Computed values

- Ca2Cu2Ag (Cmmm): r²SCAN bulk modulus B$_{0}$ 49 GPa
- Zr$_{4}$Zn$_{2}$O (Fd-3m, No. 227): r²SCAN magnetic moment 0.00 Bohr magnetons per atom
- ordered Ba$_{0.875}$Ca$_{0.125}$O$_{2}$ (Cm, No. 8): PBE0 density 5.33 g/cm3, E$_{compound}$ − E$_{competing}$ phases 26 meV/atom
- Sc$_{5}$HfC$_{4}$ (C2/m, No. 12), (100) surface: r²SCAN surface energy per unit area 1.10 J/m²
- TiW$_{7}$ (Im-3m, No. 229): r²SCAN density 17.51 g/cm3, E$_{compound}$ − E$_{competing}$ phases 7 meV/atom, atomisation energy per atom 7.62 eV per atom, N(E$_{F}$) 0.31 per eV per atom
- La$_{2}$Pd$_{5}$Cu$_{5}$ (Cmmm, No. 65), (111) surface: r²SCAN surface energy per unit area 1.44 J/m²
- Zr$_{5}$O$_{2}$N$_{4}$ (C2/m, No. 12): r²SCAN magnetic moment 0.00 Bohr magnetons per atom
- YCu (Pm-3m), (110) surface: r²SCAN+rVV10 work function 3.35 eV
- In$_{2}$Te$_{2}$Se (Cc, No. 9): HSE computed band gap 1.68 eV
- Nb$_{2}$PtTe$_{6}$ (C2/m, No. 12), (001) surface: r²SCAN+rVV10 work function 5.15 eV
- Cd$_{2}$Zn$_{2}$Te$_{3}$Se (C2, No. 5): r²SCAN+rVV10 formation energy per atom -0.58 eV per atom
- ZrPdSn (F-43m, No. 216), (100) surface: r²SCAN work function 3.75 eV
- Ru$_{5}$ZnSn$_{4}$ (P4/mmm, No. 123): r²SCAN modulus of elasticity in shear 79 GPa, Young's modulus of elasticity 208 GPa
- zincblende magnesium telluride: DD-RSH-CAM computed electronic band gap from the dielectric-dependent range-separated hybrid DD-RSH-CAM 4.09 eV; vs measured: band gap = 3.4 eV (zincblende, direct, low temperature)
- Cd$_{4}$MnTe$_{4}$Se (I-4, No. 82): HSE computed band gap 1.85 eV
- zinc-blende GeSi (F-43m): r²SCAN+rVV10 magnetic moment 0.00 Bohr magnetons per atom
- Sc3S2 (P63mc), (10-10) surface: r²SCAN+rVV10 work function 3.07 eV
- Gd$_{7}$Ni$_{8}$SbO$_{16}$ (C2/m, No. 12): HSE (remark: the magnetic order is undecided) site magnetic moment (max.) 6.88 μ_B, magnetisation μ$_{0M}$ 0.93 T, min(E$_{non}$-FM) − E$_{FM}$ -5 meV per magnetic atom
- CuV$_{5}$O$_{12}$ (C2, No. 5): r²SCAN+U average volume per atom 13.2 Å³/atom
- Ag$_{2}$NiGeO$_{4}$ (P2/m, No. 10), (11-1) surface: r²SCAN+U surface energy per unit area 0.76 J/m²
- Ca4V2O9 (P-3c1): r²SCAN magnetic moment 0.00 Bohr magnetons per atom
- BaSrZrNbO$_{6}$ (F-43m, No. 216): GGA-PBEsol computed band gap 0.00 eV
- FeNbTe3 (P21/m): r²SCAN formation energy per atom -0.38 eV per atom
- L12 TiZn$_{3}$ (Pm-3m, No. 221), (111) surface: r²SCAN r²SCAN adsorption energy of H -0.43 eV, r²SCAN adsorption energy of S -2.08 eV, hydrogen adsorption energy minus sulfur adsorption energy with the r2SCAN meta-GGA functional 1.65 eV
- ordered HgTe$_{0.25}$Se$_{0.75}$ (I-42m, No. 121): r²SCANh magnetic moment 0.00 Bohr magnetons per atom
- La$_{4}$As$_{3}$S (Cmmm, No. 65): r²SCAN+rVV10 (remark: 100% if the elements aren't told apart) surface area fraction of the dominant form on the equilibrium crystal shape 67 %
- HoTiTaO$_{6}$ (P2$_{1}$/c, No. 14): r²SCAN density 7.78 g/cm3, E$_{compound}$ − E$_{competing}$ phases -3 meV/atom
- TbScS$_{3}$ (Pnma, No. 62): HSE (remark: 4f levels left out) computed band gap 2.75 eV
- Ba$_{2}$VO$_{4}$ (P2$_{1}$/c, No. 14): r²SCAN+U bulk modulus B$_{0}$ 69 GPa
- Hf$_{2}$ZrN$_{2}$ (R-3m, No. 166), $\mathrm{Cu_{i}}$ defect: r²SCAN binding energy for single-Cu insertion -2.54 eV, ΔV$_{rel}$(Cu_i) 14.3 Å3, change in the cell's net magnetic moment due to a single copper interstitial 0.00 μ_B
- Ca$_{3}$Fe$_{3}$SbSi$_{2}$O$_{14}$ (P321, No. 150): HSE (remark: the magnetic order is undecided) site magnetic moment (max.) 3.87 μ_B, magnetisation μ$_{0M}$ 0.20 T, min(E$_{non}$-FM) − E$_{FM}$ -15 meV per magnetic atom
- ZrNb$_{5}$C$_{5}$ (C2/m, No. 12), dilute Ge solute: r²SCAN enthalpy of solution of Ge substituting for C 2.42 eV, C-site substitutional solution enthalpy of Ge at solute saturation 3.56 eV, ΔV per Ge-for-C substitution 14.1 Å3